Computed values

[r²SCAN+rVV10] a-AlOF, reaction Al* + 3 F* + Al(CH3)3(g) → Al vacancy + AlF2(CH3)(g) + AlF(CH3)2(g) at a top Al atom (originally bonded to 4 F and 2 O), restructured surface, 1.39 nm² supercell (remark: this method missed its lab check on which materials etch; one site of one small amorphous model): overall reaction energy per atom removed = 5.18 eV
[LAK ΔSCF on r²SCAN geometries] amorphous In-Ga-Zn oxide (In:Ga:Zn = 1:1:2), O atom (neighbours Ga at 1.89 Å (which has 4 O), Zn at 1.98 Å (4 O), In at 2.03 Å (4 O)), defect-free, quenched sample 4 (remark: not checked against measurements; a learned potential made the glass): core-level O 1s binding-energy shift (relative to its element's mean in the defect-free film) = 0.27 eV
[HSE06 ΔSCF on r²SCAN geometries] non-crystalline In-Zn oxide of metal composition In:Zn = 1:1, Zn atom (neighbours O at 1.87, 1.96, 2.05 and 2.17 Å; nearest metal Zn at 2.96 Å), defect-free, melt-quenched sample 4 (remark: not checked against measurements; a learned potential made the glass): core-level Zn 2p binding-energy shift (relative to its element's mean in the defect-free film) = -0.14 eV
[ωB97M-V//ωB97X-D3(BJ)] gaseous OsCl4, name: osmium tetrachloride (remark: not checked against measurements; a ground state's spin is unsure): vertical ionization energy = 10.06 eV, adiabatic ionization energy = 9.13 eV, vertical electron affinity = 3.74 eV, adiabatic electron affinity = 4.21 eV
[HSE06 on r²SCAN geometries] amorphous phase of In-Ga-Zn-O with 2:1:1 cation stoichiometry, Ga atom (bonded to 5 O; 3.48 Å from the defect) at interstitial H (charge +1; as a hydroxyl; nearest metals In at 2.6 Å, Ga at 2.6 Å, In at 2.7 Å, Ga at 2.8 Å and In at 2.8 Å) (remark: such values missed their lab check; a learned potential made the glass): quadrupole coupling C_Q of ⁷¹Ga = -8.1 MHz
[ωB97M-V//ωB97X-D3(BJ)] gas-phase dissociative electron attachment e⁻ + RhCp(CO)(NCMe) → Rh(CO)(NCMe)⁻ + Cp, NCMe: acetonitrile (remark: not checked against measurements): thermochemical threshold energy at 0 K = 2.53 eV
[HSE06//r²SCAN+rVV10] α-quartz SiO2(0001) with 9.7 nm⁻² geminal silanols, after Cl substitution of 0.7 nm⁻² OH, periodic surface cell, 1.44 nm² in area: shift of the vacuum level from the unmodified surface (against the potential deep in the slab) = -0.01 eV
[r²SCAN] Ru1 Si1 [Pm-3m, #221], unsupported Ø 0.93 nm nanowire with [100] axial orientation, made, 16-atom Ru8Si8 repeat unit (remark: magnetic here, unlike the bulk, perhaps spuriously): mean change in bond length on relaxing from the ideal cut = -1.8 %, largest distance between nuclei across the wire = 8.4 Å
[transition-state theory on rev-vdW-DF2//r²SCAN+rVV10] OH-terminated amorphous HfO2 (6.7 OH nm⁻²), reaction O-H* + HfI4 → O-HfI3* + HI at a full inhibitor layer of butylphosphonic acid (bound by BuPO3H2 + OH* → PC4H10O3* + H2O; 3.3 per nm²), cell footprint 1.19 nm², gas pressure set to 10 Pa (remark: not checked against measurements; from a constrained structure, not a true saddle; one patch of a glass that a learned potential made; the true top may be higher; with estimated vibrations): log10 of the rate constant of the reaction from the adsorbed state in s⁻¹ (250 °C) = -0.4
[HSE06 on r²SCAN geometries] non-crystalline In-Ga oxide of metal composition In:Ga = 1:2, O atom (bonded to 1 In and 2 Ga; 2.60 Å from the defect) at interstitial H (charge +1; as a hydroxyl; nearest metals Ga at 2.4 Å, Ga at 2.5 Å, In at 2.6 Å, In at 2.9 Å and In at 3.1 Å) (remark: such values missed their lab check; a learned potential made the glass): quadrupole coupling C_Q of ¹⁷O = 6.36 MHz
[DD-PBE0 on HSE06 geometries] rutile TiO2 [P4_2/mnm, #136], Fe substitutional on Ti (Fe(Ti)), charge -2, spin 2, about D2h symmetry: net spin on all the Fe atoms = 3.66 electrons, net spin on all the O atoms = 0.26 electrons, net spin on all the Ti atoms = 0.08 electrons
[ωB97M-V/SMD//B3LYP-D4] second transition state in the aqueous oxidation of the Si-H bond of Si(SiH3)2(OH)-H (a cluster model of silicon) by H2O2, 3 further explicit waters, etchant at 1 mol/L, multistep oxidation; at this point: H-O forms, Si-H breaks, O-O breaks and 2 H transfers (remark: probably too high, as this functional overestimates saddles with a long O-O bond): Si-H Wiberg bond order (bond to the leaving group) = 0.54, intrinsic atomic orbital charge on the central Si = 0.81 e, intrinsic atomic orbital charge on the leaving H = -0.13 e
[ωB97X-D3(BJ)] gaseous BCl(NMe2), name: chloro(dimethylamido)boron: zero-point energy = 2.391 eV
[transition-state theory on r²SCAN+rVV10] (0001) surface of β-Si3N4 with 6.0 OH and 6.0 NH groups per square nanometre, reaction RuCpEt(CO)2 → Ru(C5H5)Et(CO)* + CO (RuCpEt(CO)2 = dicarbonyl(cyclopentadienyl)(ethyl)ruthenium), cell footprint 1.50 nm², gas pressure set to 10 Pa (remark: this method missed its lab check on sticking probabilities; the slab has a lower form; with estimated vibrations): log10 of the prefactor of the reaction from the adsorbed state in s⁻¹ (250 °C) = 12.5, log10 of the rate constant of the reaction from the adsorbed state in s⁻¹ (250 °C) = -7.9
[r²SCAN+rVV10] Si(111), with one H on each top Si atom, reaction Si-H* + AlMe3 → Si-AlMe2* + CH4 (ligand exchange on a hydrogen-ended surface), 1.15 nm² cell: H-C distance at the transition state (a bond that the reaction forms) = 1.59 Å, Al-Si distance at the transition state (a bond that the reaction forms) = 2.77 Å, Si-H distance at the transition state (a bond that the reaction breaks) = 1.83 Å, Al-C distance at the transition state (a bond that the reaction breaks) = 2.10 Å, lower bound on the transition state's imaginary frequency = 1050 cm-1
[ωB97M-V/C-PCM//B3LYP-D4] the aqueous cleavage of the Si-O bond of Si(OH)-O at a corner of the cube Si8O12, whose other corners bear H (a cluster model of SiO2) by OH⁻, 3 further explicit waters, etchant at 1 mol/L, associative path (remark: this method missed its lab check; the change with temperature is unreliable): log10 of the Eyring rate per bond in s⁻¹ (80 °C, 1 mol/L of etchant) = 3.1
[r²SCAN + Landauer transport] Ir-rich antiphase domain boundary on (1 0 0), displacement 1/2[1 -1 1], in CsCl-type IrAl (remark: this method missed its lab check on pure metals' clean boundaries): specific resistance = 13.5 fΩ m², mean electron reflection probability = 81.5 %, Landauer conductance per area = 0.06032 ×10¹⁵ S/m²
[r²SCAN with semicore states] amorphous phase of In-Ga-Zn-O with 3:1:2 cation stoichiometry, O atom (bonded to 2 In and 1 Ga at 1.80 to 2.19 Å), defect-free, melt-quenched sample 3 (remark: such values missed their lab check; a learned potential made the glass; the sign means little, as η is near 1): quadrupole coupling C_Q of ¹⁷O = 5.24 MHz
[ωB97M-V//ωB97X-D3(BJ)] gaseous WF6(PMe3), name: hexafluoro(trimethylphosphine)tungsten (remark: not checked against measurements): vertical ionization energy = 10.36 eV, adiabatic ionization energy (the cation is in loosely held pieces) = 7.22 eV, vertical electron affinity = 1.58 eV, adiabatic electron affinity (the anion is in loosely held pieces) = 2.87 eV, anion vertical detachment energy (the anion is in loosely held pieces) = 4.01 eV
[transition-state theory on RPBE with r²SCAN+rVV10's prefactor] a single Ir adatom on Cu(111) under 3% of biaxial tension (remark: not checked against measurements; functionals disagree on its spin): rate per path of hopping in the easiest direction (25 °C) = 7.5e+10 s⁻¹
[harmonic transition-state theory on optB88-vdW//rev-vdW-DF2] Langmuir–Hinshelwood reaction of TaCl5* with H* yielding TaCl4* and HCl* on N-terminated epsilon-TaN(10-11) (remark: the same calculation in rev-vdW-DF2 missed its lab check on barriers; a much lower path may exist; probably too high; only an estimate, as no saddle converged; a reactant or product has no intact minimum): log10 of the forward rate constant in s⁻¹ (200 °C, per site at unit coverages) = -10.6, log10 of the forward rate constant in s⁻¹ (300 °C, per site at unit coverages) = -6.3, log10 of the forward rate constant in s⁻¹ (400 °C, per site at unit coverages) = -3.2
[rev-vdW-DF2] *CH3C(C)CHC(CH3)CHO → *CH3C(C)CC(CH3)CHO + *H over Ru(10-11): C-H distance in the transition state (breaking bond) = 1.50 Å, magnitude of the transition state's imaginary frequency (rigid slab) = 867 cm-1, net Bader charge on the adsorbate in the transition state = -1.35 e, zero-point correction to the forward barrier = -0.12 eV
[r²SCAN] In1 P1 [F-43m, #216], 1/2[1-10](111) slip, on the shuffle plane, electron density ne = 10×10²⁰ /cm³ (free carriers) (remark: not checked against measurements): unstable stacking fault energy (also relaxed sideways) = 614 mJ/m², fraction of the slip at the energy's maximum (also relaxed sideways) = 0.5
[r²SCAN] Mo [Im-3m], C migration by the interstitial mechanism, at the highest saddle for diffusion in three dimensions, C next to 4 Mo: Bader charge of C = -1.33 e, Bader volume of C = 9.2 Å³